ωB97M-V/SMD//B3LYP-D4 predicts that the second transition state in the aqueous cleavage of the Si-C bond of Si(OSiH3)3-CH3 (a cluster model of a low-k organosilicate) by HF2⁻ (3 further explicit waters, etchant at 1 mol/L, associative path; at this point: Si-C breaks and H transfer) has a Si-C Wiberg bond order (bond to the leaving group) of 0.43, an intrinsic atomic orbital charge on the central Si of 1.86 e and an intrinsic atomic orbital charge on the leaving C of -0.85 e. ωB97M-V/SMD//B3LYP-D4 predicts that the first transition state in the aqueous cleavage of the Si-C bond of Si(OH)3-CH2SiH3 (a cluster model of SiC or SiCO) by water (4 further explicit waters, in pure water, associative path; at this point: Si-O forms and 2 H transfers) has a Si-C Wiberg bond order (bond to the leaving group) of 0.73, an intrinsic atomic orbital charge on the central Si of 1.76 e, an intrinsic atomic orbital charge on the leaving C of -1.11 e and a Si-O Wiberg bond order (forming bond) of 0.49. ωB97M-V/SMD//B3LYP-D4 predicts that the first intermediate in the aqueous cleavage of the Si-C bond of Si(OH)3-CH2SiH3 (a cluster model of SiC or SiCO) by acid hydrolysis with H3O⁺ (3 further explicit waters, etchant at 1 mol/L, dissociative path; at this point: with the bond whole) has a Si-C Wiberg bond order (bond to the leaving group) of 0.27, an intrinsic atomic orbital charge on the central Si of 1.96 e and an intrinsic atomic orbital charge on the leaving C of -0.99 e. ωB97M-V/SMD//B3LYP-D4 predicts that the second transition state in the aqueous cleavage of the Si-C bond of Si(OH)3-CH2SiH3 (a cluster model of SiC or SiCO) by OH⁻ (1 further explicit water, etchant at 1 mol/L, associative path; at this point: Si-C breaks and H transfer) has a Si-C Wiberg bond order (bond to the leaving group) of 0.16, an intrinsic atomic orbital charge on the central Si of 1.90 e and an intrinsic atomic orbital charge on the leaving C of -1.24 e. ωB97M-V/SMD//B3LYP-D4 gives the second transition state in the aqueous cleavage of the Si-C bond of SiF3-CH3 (a cluster model of a low-k organosilicate) by HF2⁻ (4 further explicit waters, etchant at 1 mol/L, associative path; at this point: Si-F forms and H transfer) a Si-C Wiberg bond order (bond to the leaving group) of 0.74, an intrinsic atomic orbital charge on the central Si of 1.91 e, an intrinsic atomic orbital charge on the leaving C of -0.94 e and a Si-F Wiberg bond order (forming bond) of 0.20. ωB97M-V/SMD//B3LYP-D4 gives the second transition state in the aqueous cleavage of the Si-C bond of Si(OH)3-CH3 (a cluster model of a low-k organosilicate) by HF with H3O⁺ (3 further explicit waters, etchant at 1 mol/L, its parts already together, associative path; at this point: Si-C breaks and 2 H transfers) a Si-C Wiberg bond order (bond to the leaving group) of 0.45, an intrinsic atomic orbital charge on the central Si of 1.89 e and an intrinsic atomic orbital charge on the leaving C of -0.90 e. ωB97M-V/SMD//B3LYP-D4 predicts that the transition state in the aqueous cleavage of the Si-C bond of Si(CH3)2(OH)-CH3 (a cluster model of a low-k organosilicate) by HF2⁻ (3 further explicit waters, etchant at 1 mol/L, direct path with no adduct; at this point: Si-F forms, Si-C breaks and H transfer) has a Si-C Wiberg bond order (bond to the leaving group) of 0.39, an intrinsic atomic orbital charge on the central Si of 1.64 e, an intrinsic atomic orbital charge on the leaving C of -0.93 e and a Si-F Wiberg bond order (forming bond) of 0.42. ωB97M-V/SMD//B3LYP-D4 gives the second transition state in the aqueous cleavage of the Si-C bond of Si(CH3)3-CH3 (a cluster model of a low-k organosilicate) by acid hydrolysis with H3O⁺ (3 further explicit waters, etchant at 1 mol/L, dissociative path; at this point: Si-O forms and H transfer) a Si-C Wiberg bond order (bond to the leaving group) of 0.10, an intrinsic atomic orbital charge on the central Si of 1.58 e, an intrinsic atomic orbital charge on the leaving C of -0.64 e and a Si-O Wiberg bond order (forming bond) of 0.04. ωB97M-V/SMD//B3LYP-D4 predicts that the second transition state in the aqueous cleavage of the Si-C bond of Si(OH)3-C(SiH3)3 (a cluster model of SiC or SiCO) by HF2⁻ (3 further explicit waters, etchant at 1 mol/L, associative path; at this point: Si-C breaks) has a Si-C Wiberg bond order (bond to the leaving group) of 0.10, an intrinsic atomic orbital charge on the central Si of 1.97 e and an intrinsic atomic orbital charge on the leaving C of -1.54 e. ωB97M-V/SMD//B3LYP-D4 gives the first transition state in the aqueous cleavage of the Si-C bond of Si(OH)3-CH3 (a cluster model of a low-k organosilicate) by OH⁻ (3 further explicit waters, etchant at 1 mol/L, associative path; at this point: Si-O forms) a Si-C Wiberg bond order (bond to the leaving group) of 0.78, an intrinsic atomic orbital charge on the central Si of 1.80 e, an intrinsic atomic orbital charge on the leaving C of -0.93 e and a Si-O Wiberg bond order (forming bond) of 0.20. ωB97M-V/SMD//B3LYP-D4 predicts that the first transition state in the aqueous cleavage of the Si-C bond of Si(OH)2F-CH2SiH3 (a cluster model of SiC or SiCO) by OH⁻ (3 further explicit waters, etchant at 1 mol/L, associative path; at this point: Si-O forms and 2 H transfers) has a Si-C Wiberg bond order (bond to the leaving group) of 0.74, an intrinsic atomic orbital charge on the central Si of 1.82 e, an intrinsic atomic orbital charge on the leaving C of -1.12 e and a Si-O Wiberg bond order (forming bond) of 0.32. ωB97M-V/SMD//B3LYP-D4 predicts that the second transition state in the aqueous cleavage of the Si-C bond of Si(OH)3-CH2NH2 (a cluster model of a low-k film, as made or after a plasma) by F⁻ (3 further explicit waters, etchant at 1 mol/L, associative path; at this point: Si-C breaks and H transfer) has a Si-C Wiberg bond order (bond to the leaving group) of 0.17, an intrinsic atomic orbital charge on the central Si of 1.89 e and an intrinsic atomic orbital charge on the leaving C of -0.71 e. ωB97M-V/SMD//B3LYP-D4 predicts that the first transition state in the aqueous cleavage of the Si-C bond of Si(OH)3-CH3 (a cluster model of a low-k organosilicate) by HF (3 further explicit waters, etchant at 1 mol/L, associative path; at this point: Si-F forms and H transfer) has a Si-C Wiberg bond order (bond to the leaving group) of 0.80, an intrinsic atomic orbital charge on the central Si of 1.82 e, an intrinsic atomic orbital charge on the leaving C of -0.92 e and a Si-F Wiberg bond order (forming bond) of 0.20. ωB97M-V/SMD//B3LYP-D4 gives the first transition state in the aqueous cleavage of the Si-C bond of Si(OH)3-CH2OH (a cluster model of a low-k film, as made or after a plasma) by acid hydrolysis with H3O⁺ (3 further explicit waters, etchant at 1 mol/L, dissociative path; at this point: Si-C breaks and H transfer) a Si-C Wiberg bond order (bond to the leaving group) of 0.39, an intrinsic atomic orbital charge on the central Si of 1.92 e and an intrinsic atomic orbital charge on the leaving C of -0.43 e. ωB97M-V/SMD//B3LYP-D4 gives the second transition state in the aqueous cleavage of the Si-C bond of Si(CH2SiH3)2F-CH2SiH3 (a cluster model of SiC or SiCO) by HF (3 further explicit waters, etchant at 1 mol/L, associative path; at this point: Si-C breaks and 2 H transfers) a Si-C Wiberg bond order (bond to the leaving group) of 0.28, an intrinsic atomic orbital charge on the central Si of 1.72 e and an intrinsic atomic orbital charge on the leaving C of -1.15 e. ωB97M-V/SMD//B3LYP-D4 predicts that the second transition state in the aqueous oxidation of the Si-C bond of Si(OH)3-CH3 (a cluster model of a low-k organosilicate) by H2O2 (3 further explicit waters, etchant at 1 mol/L, multistep oxidation; at this point: C-O forms, Si-C breaks and O-O breaks) (remark: probably too high, as this functional overestimates saddles with a long O-O bond) has a Si-C Wiberg bond order (bond to the leaving group) of 0.55, an intrinsic atomic orbital charge on the central Si of 1.83 e and an intrinsic atomic orbital charge on the leaving C of -0.81 e.